Computed values

LaGdNi4In2 (Pmm2) by r²SCAN -> lanthanum electric field gradient (V_zz) -3.81 ×10²¹ V/m², electric field gradient asymmetry η at the lanthanum nucleus 0.04, unsigned quadrupole coupling constant (QCC) of La 19.0 MHz, highest NQR transition frequency for La 4.06 MHz, gadolinium electric field gradient (V_zz) 5.54 ×10²¹ V/m², electric field gradient asymmetry η at the gadolinium nucleus 0.19